Computed values

HgBe5S3Se3 [P3m1] was studied in HSE06 hybrid DFT, where its mean atomic volume equals 17.4 Å³/atom.